Calculated properties

Task: estimate the RPBE on rescaled r2SCAN geometries result for the N_i–S_Ru defect pair in Ru [P63/mmc] (periodic simulation cell of 96 sites) (remark: not checked against measurements; the interaction reaches far, so further shells and periodic images may matter).
Answer: binding energy E_b in the most energetically favorable arrangement identified (positive values indicate attraction) 0.934 eV